DFT results

According to scalar-relativistic LDA, an isolated pair of neutral S and Pd atoms (lowest electronic state found, relative to the separate atoms) (remark: not checked against measurements) has a pair potential V(r) at r = 0.25 Å of 7895.5 eV, a pair potential V(r) at r = 0.3 Å of 5231.8 eV, a pair potential V(r) at r = 0.35 Å of 3633.7 eV, a pair potential V(r) at r = 0.4 Å of 2538.6 eV, a pair potential V(r) at r = 0.45 Å of 1814.6 eV and a pair potential V(r) at r = 0.5 Å of 1331.8 eV.

At the CCSD(T)//ωB97X-D3(BJ) level, the gas-phase electron-impact dissociative ionization InH$_2$(OH) + e⁻ → OH⁺ + InH$_2$ + 2e⁻ (remark: not checked against measurements) shows a thermochemical reaction threshold ΔE(0 K) of 16.91 eV.